Within RPBE, Ru substituting for Si at the (110) twin boundary in MnP-type NiSi (one solute atom per 0.68 nm²) (remark: not checked against measurements) is found to have a segregation energy at the most stable site, relative to a substitutional site in bulk NiSi (negative = favorable segregation) of -1.14 eV.